Computed values

Q: What does TM give for MgTiIrGa (F$\bar{4}$3m, #216)?
A: The hole eff. mass (directional harmonic avg.) is 0.713 m₀.